DFT results

| Compound | Space group | Case | Method | Result |
|---|---|---|---|---|
| boron monoselenide | R3m, rhombohedral | - | rVV10 | mh* (harmonic average over directions) 0.590 mₑ |
| HfRhAs (hafnium rhodium arsenide) | Pnma, orthorhombic | neutral arsenic vacancy, 24-atom host supercell, chemical potentials taken from the elemental phases | MACE-MPA-0 (machine-learned potential) | formation energy E_f 2.26 eV |
| Sc3Ni4Ge2Si2 | Immm | Cu substituting for Ni, 12.5% Cu | DFT (r2SCAN) | electronic DOS in a window of about ±0.4 eV centered on the Fermi energy 0.461 states/eV per atom |
| Sc3Bi2Se | C2/m | - | DFT (LDA) | electronic DOS in a window of about ±0.4 eV centered on the Fermi energy 0.464 states/eV per atom |